Calculated properties

Q: What does a mean-field microkinetic model on optB88-vdW//rev-vdW-DF2 (worse than guessing on published processes) give for thermal ALD of MoSi2 on Mo/Si-terminated tetragonal MoSi2(110) from MoI4, then SiCl4, then H2 (doses: 10 Pa for 2 s then 100 Pa for 10 s then 100 Pa for 10 s, with 5 s purges) (remark: this model missed its lab check; growth from the precursor alone may be false; self-limited growth, off the film's composition)?
A: The net Mo deposition per ALD cycle at 200 °C is 0.20 atoms/nm², the net Si deposition per ALD cycle at 200 °C is 0.062 atoms/nm², the net Mo deposition per ALD cycle at 300 °C is 0.75 atoms/nm² and the net Si deposition per ALD cycle at 300 °C is 0.24 atoms/nm².

Q: What does a mean-field microkinetic model on rev-vdW-DF2 (worse than guessing on published processes) give for Mo thermal ALD on Mo(110) with Mo(CO)₆ as the precursor and CH₃OH as the co-reactant (doses: 10 Pa for 2 s then 100 Pa for 10 s, with 5 s purges) (remark: this model missed its lab check; the model has no sink for the precursor's carbon, so any that stays limits growth; saturation is unsure, as dense layers rebuild the surface; unlimited, CVD-like growth from an endless supply of gas, with solid C favoured; the precursor alone deposits more if its residues can form a compound; not yet steady)?
A: The net Mo deposition per ALD cycle at 300 °C is 730 atoms/nm².

Q: What does a mean-field microkinetic model on rev-vdW-DF2 (worse than guessing on published processes) give for thermal ALD of Mo₂N by sequential Mo(C₆H₆)₂ and then (CH₃)₃CNH₂ exposures on Mo/N-terminated β-phase Mo₂N(001) (doses: 10 Pa for 2 s then 100 Pa for 10 s, with 5 s purges) (remark: this model missed its lab check; the model lacks some of a nitride's states, so a lack of growth may be false; the model has no sink for the precursor's carbon, so any that stays limits growth; no growth of Mo2N, with solid MoC favoured; that may be false, as this functional puts deposition too far uphill; the lack of growth may be false, as a ligand can't leave in the model)?
A: The net Mo deposition per ALD cycle at 100 °C is 0.00 atoms/nm² and the net N deposition per ALD cycle at 100 °C is 0.00 atoms/nm².